Relaxed structures from a DFT study of B on Be's site next to F on O's site in BeO (P63mc)

They can include metastable forms, forms that only their symmetry keeps from distorting, and reference structures, such as a clean host or a free molecule. Many lattices were held, and may come from another functional. Learned potentials proposed many of the starting structures, and made any amorphous part.

A supercell with the defect (1 B, 111 Be, 1 F and 111 O atoms, charge -2), relaxed in r2SCAN:
224
Lattice="-1.3454 -11.6513 4.3706 -9.4176 -6.9908 -4.3706 9.4176 2.3303 -8.7411" pbc="T T T"
O 0 -7.771 -11.46
O -1.344 -5.441 -11.454
O 1.341 -5.426 -11.479
O 2.659 -3.088 -11.511
Be 0.009 -6.212 -10.921
Be 1.351 -3.879 -10.926
O 3.933 -3.641 -9.416
O -1.324 -13.217 -9.254
O 0.001 -10.877 -9.278
O 1.329 -8.557 -9.274
O -1.35 -8.549 -9.281
O -2.698 -6.215 -9.279
O -0.036 -6.209 -9.278
O 2.553 -6.245 -9.324
O 1.314 -3.863 -9.281
O 5.385 -1.388 -9.323
Be -2.695 -7.771 -8.759
Be 0.001 -7.76 -8.754
Be 1.359 -5.426 -8.757
Be 2.679 -3.064 -8.769
Be 4.054 -0.784 -8.77
Be 6.696 -0.781 -8.763
Be -1.331 -14.767 -8.73
Be 0.009 -12.427 -8.737
Be -1.34 -10.098 -8.745
Be 1.349 -10.09 -8.742
Be 2.682 -7.699 -8.746
Be -1.351 -5.436 -8.748
Be 8.084 1.55 -8.733
Be 5.224 -3.825 -8.609
B 4.587 -5.617 -8.172
O -1.351 -14.756 -7.084
O -2.69 -12.432 -7.084
O -0.009 -12.416 -7.093
O 2.676 -12.42 -7.108
O -4.033 -10.097 -7.086
O -1.343 -10.093 -7.1
O 1.34 -10.093 -7.091
O 4.034 -10.106 -7.085
O -5.378 -7.769 -7.099
O -2.69 -7.764 -7.104
O 0 -7.762 -7.098
O 2.689 -7.769 -7.062
O -4.037 -5.433 -7.102
O -1.35 -5.431 -7.099
O 1.331 -5.435 -7.08
O -0.003 -3.108 -7.092
O 2.674 -3.088 -7.081
O 8.06 -3.12 -7.088
O 4.031 -0.778 -7.094
O 6.728 -0.782 -7.092
O 5.412 -7.868 -6.973
O 6.78 -5.485 -6.995
O 5.365 -3.151 -7.041
O 3.963 -5.383 -6.874
Be -4.036 -13.21 -6.552
Be -1.341 -13.205 -6.551
Be 1.344 -13.2 -6.553
Be -5.388 -10.879 -6.566
Be -2.682 -10.877 -6.566
Be 0.001 -10.869 -6.555
Be 2.689 -10.881 -6.551
Be -4.035 -8.541 -6.567
Be -1.339 -8.541 -6.574
Be 1.344 -8.544 -6.555
Be -5.378 -6.213 -6.562
Be -2.691 -6.204 -6.575
Be -0.005 -6.208 -6.563
Be -1.345 -3.879 -6.559
Be 1.346 -3.882 -6.561
Be 5.379 -1.583 -6.611
Be 8.065 -1.561 -6.567
Be 2.684 -1.543 -6.567
Be 6.727 0.764 -6.562
Be -2.687 -15.541 -6.55
Be 4.031 -8.575 -6.512
Be 5.447 -6.318 -6.481
Be 2.646 -6.233 -6.517
Be 6.72 -3.906 -6.526
Be 4.005 -3.827 -6.481
O -5.38 -15.535 -4.903
O -2.702 -15.53 -4.903
O -6.729 -13.205 -4.9
O -4.043 -13.203 -4.905
O -1.357 -13.197 -4.906
O 1.299 -13.138 -4.912
O -5.395 -10.886 -4.934
O -2.683 -10.88 -4.932
O -0.015 -10.852 -4.908
O 2.671 -10.836 -4.905
O 5.403 -10.84 -4.901
O 6.753 -8.553 -4.878
O -6.72 -8.544 -4.912
O -4.032 -8.543 -4.925
O -1.338 -8.539 -4.936
O 1.335 -8.535 -4.9
O 4.027 -8.548 -4.869
O -5.377 -6.211 -4.92
O -2.687 -6.196 -4.943
O -0.007 -6.211 -4.907
O 2.67 -6.226 -4.863
O 5.391 -6.233 -4.854
O -1.344 -3.883 -4.913
O 1.349 -3.896 -4.899
O 6.731 -3.891 -4.878
O 2.696 -1.558 -4.905
O 5.383 -1.558 -4.913
O 4.026 -3.869 -4.844
Be -5.383 -17.09 -4.378
Be -6.725 -14.757 -4.368
Be -4.038 -14.755 -4.369
Be -1.349 -14.753 -4.373
Be -5.387 -12.426 -4.367
Be -2.692 -12.427 -4.369
Be -0.013 -12.402 -4.37
Be -6.727 -10.098 -4.367
Be -4.038 -10.131 -4.426
Be -1.352 -10.085 -4.371
Be 1.338 -10.09 -4.369
Be 4.034 -10.109 -4.368
Be -8.067 -7.769 -4.368
Be -5.384 -7.759 -4.377
Be -0.004 -7.763 -4.368
Be -2.665 -7.744 -4.427
Be -4.031 -5.424 -4.375
Be -1.348 -5.43 -4.375
Be 1.336 -5.441 -4.356
Be 4.03 -5.444 -4.358
Be 6.743 -5.448 -4.357
Be 0.005 -3.118 -4.369
Be 2.679 -3.101 -4.354
Be 5.385 -3.102 -4.363
Be 1.349 -0.781 -4.379
Be 4.041 -0.782 -4.385
Be 2.682 -7.775 -4.349
Be 5.392 -7.792 -4.35
O -4.044 -10.159 -2.829
O -2.648 -7.733 -2.825
O -4.022 -5.421 -2.758
O -8.061 -17.089 -2.723
O -6.72 -14.753 -2.722
O -4.037 -14.757 -2.723
O -8.074 -12.428 -2.718
O -5.385 -12.429 -2.719
O -2.689 -12.445 -2.734
O -0.011 -12.416 -2.718
O -6.724 -10.102 -2.735
O -1.346 -10.086 -2.733
O 1.344 -10.094 -2.718
O 4.036 -10.105 -2.714
O -5.354 -7.774 -2.732
O 0.009 -7.762 -2.722
O 2.691 -7.772 -2.704
O 5.381 -7.777 -2.704
O -1.337 -5.429 -2.731
O 1.345 -5.439 -2.708
O 4.034 -5.446 -2.712
O -2.677 -3.101 -2.736
O 0.008 -3.12 -2.718
O 2.683 -3.107 -2.712
O 1.355 -0.786 -2.723
Be -3.982 -8.578 -2.444
Be -8.062 -15.532 -2.188
Be -5.379 -15.528 -2.187
Be -9.421 -13.209 -2.189
Be -6.725 -13.197 -2.18
Be -4.033 -13.197 -2.181
Be -1.347 -13.206 -2.18
Be -8.065 -10.867 -2.177
Be -5.373 -10.861 -2.187
Be -0.008 -10.866 -2.178
Be 2.689 -10.886 -2.193
Be 4.036 -8.554 -2.18
Be -1.344 -8.536 -2.157
Be 1.342 -8.546 -2.175
Be -5.391 -6.172 -2.189
Be -2.701 -6.204 -2.2
Be -0.008 -6.214 -2.175
Be 2.687 -6.218 -2.176
Be -1.353 -3.884 -2.183
Be 1.341 -3.889 -2.175
Be 0.009 -1.57 -2.185
Be 2.693 -1.554 -2.186
Be -2.682 -10.888 -2.146
Be -6.718 -8.529 -2.143
Be -4.039 -3.879 -2.141
F -3.515 -8.89 -1.01
O -2.567 -10.975 -0.557
O -2.669 -6.246 -0.576
O -9.41 -17.872 -0.547
O -8.064 -15.527 -0.547
O -5.38 -15.525 -0.549
O -6.72 -13.191 -0.536
O -4.034 -13.201 -0.538
O -1.32 -13.245 -0.535
O 0.042 -10.887 -0.536
O 2.7 -10.878 -0.539
O -5.392 -10.839 -0.532
O -1.279 -8.56 -0.522
O 1.366 -8.544 -0.531
O 0.002 -6.211 -0.53
O -1.345 -3.885 -0.537
O 1.345 -3.886 -0.531
O 0.011 -1.562 -0.533
Be -8.075 -17.082 -0.014
Be -6.721 -14.748 0.002
Be -4.035 -14.747 0.002
Be -5.362 -12.392 0.002
Be -2.668 -12.423 -0.004
Be -1.347 -10.114 -0.018
Be 1.354 -10.1 -0.005
Be -0.008 -7.777 0.003
Be -1.386 -5.45 -0.011
Be 1.335 -5.439 0.005
Be -0.008 -3.115 0.003
Be -2.89 -7.733 0.073
Be -4.397 -9.756 0.206
O -2.667 -12.462 1.658
O -1.325 -10.119 1.662
O 0.02 -7.77 1.66
Be -4.027 -13.211 2.19
Be -2.655 -10.925 2.192
Be 0.008 -10.884 2.178
Be -1.305 -8.574 2.198
